| formula | method | surface coverage of O atoms [ML] |
|---|---|---|
| oxygen on a monolayer of Pt on Ru(0001), after 1 L of O2 at 350 K | kinetic Monte Carlo on BEEF-vdW (VASP) | 0.00 |